Calculated properties

DFT-r2SCAN run on Ba1 Pd1 Zn6 in P4/mmm finished: unscreened Drude plasma energy = 5.20 eV, minimum Drude plasma frequency over polarization directions = 4.18 eV, lowest plasmon frequency = 10.56 eV, plasmonic quality factor −ε_1/ε_2 at 633 nm = 1.2, α_s (opaque sample) = 26 %, light transmittance τ_v of a 10 nm layer = 27 %
DFT-r2SCAN run on Sc5NCl8 in C2/m finished: bulk elastic modulus = 38 GPa
r²SCAN+rVV10 run on Mn1 Se6 Tl2 U2 in C2/m finished: formation enthalpy = -1.11 eV atom⁻¹
DFT-r2SCAN run on Ta2RuRh in C2/m finished: bulk resistivity times mean free path along the axis where the product is largest = 26.3 ×10⁻¹⁶ Ω m²
r²SCAN+rVV10 run on Ni1 Sr1 in P6_3/mmc finished: stiffness matrix element C11 = 75.9 GPa, stiffness matrix element C12 = 25.9 GPa, stiffness matrix element C13 = 8.4 GPa, stiffness matrix element C33 = 44.3 GPa, stiffness matrix element C44 = 3.9 GPa
DFT-r2SCAN run on K2 O2 Pd1 in Immm finished: electron effective mass m_n* (density of states) = 12 mₑ, conduction band effective density of states N_c at room temperature = 1e+21 cm^-3, gap to the next-higher conduction band = 2.47 eV, hole eff. mass = 2.4 mₑ, density of states effective mass of holes = 7.5 mₑ, valence band effective density of states N_v at room temperature = 5.1e+20 cm^-3
r²SCAN shifted to the HSE06 gap run on Ce1 O5 Rh2 in Pnma finished: theoretical absorption onset energy minus bandgap = 0.04 eV, optical absorption edge at 10 μm⁻¹ (direct transitions only) = 2.11 eV, direct-transition absorption coefficient α(589 nm) = 9.9 per μm, theoretical maximum power conversion efficiency of a 0.5 μm thick solar cell from direct absorption = 22.5 %
DFT-r2SCAN run on TlNpWO6 in C2/m finished: CBM effective mass = 0.76 mₑ
r²SCAN+rVV10 run on C7H4FO5PZn2 in P2_1/c finished: energy separation between the two highest valence bands = 0.00 eV
r²SCAN+rVV10 shifted to the HSE06 gap run on K3 Np2 Pu1 Te6 in C2/m finished: theoretical absorption onset energy minus bandgap = 0.39 eV, optical absorption edge at 10 μm⁻¹ (direct transitions only) = 1.89 eV, direct-transition absorption coefficient α(589 nm) = 21 per μm, theoretical maximum power conversion efficiency of a 0.5 μm thick solar cell from direct absorption = 19.2 %
r²SCAN+rVV10 run on C10H16N2S4 in P-1 finished: formation enthalpy = -0.07 eV atom⁻¹
DFT-r2SCAN run on Cu3 Si2 Sr1 in C2/m finished: interband part of Im ε(ω) at a photon energy of 0.5 eV = 58, interband part of Im ε(ω) at a photon energy of 0.75 eV = 33, interband part of Im ε(ω) at a photon energy of 1 eV = 23, interband part of Im ε(ω) at a photon energy of 1.25 eV = 20, interband part of Im ε(ω) at a photon energy of 1.5 eV = 18, interband part of Im ε(ω) at a photon energy of 2 eV = 12
r²SCAN+rVV10 run on Ag3HfTe4 in P-43m finished: shortest Ag–Te bond length = 2.76 Å, shortest Hf–Te bond length = 2.79 Å
DFT-r2SCAN run on In20 Ni11 Y4 in C2/m finished: bulk resistivity times mean free path along the axis where the product is largest = 63.2 ×10⁻¹⁶ Ω m²
r²SCAN+rVV10 run on Np1 Po1 in R-3m finished: average Bader volume of Np = 25.8 Å^3, average Bader volume of Po = 41.1 Å^3
DFT-r2SCAN run on Mo2 Si5 Ti4 in Ibam finished: interband part of Im ε(ω) at a photon energy of 3 eV = 16, interband part of Im ε(ω) at a photon energy of 5 eV = 11